| Crystal | Case | Theory | Remark | F 1s core-level shift (CLS) from the line of F bound to Xe in gas-phase XeF2 [eV] |
|---|---|---|---|---|
| fluorinated (-111) facet of m-HfO2 (θ_F = 18.3 nm⁻²) | F atom (bonded to Xe) of intact adsorbed XeF2, 0.76 nm⁻² coverage | HSE06 ΔSCF on r2SCAN+rVV10 geometries | not checked against measurements; the surface is metastable, as it has a lower form; a bond of the surface opens; less sure, as electrons probably drifted into a level that the hole pulls down | 1.14 |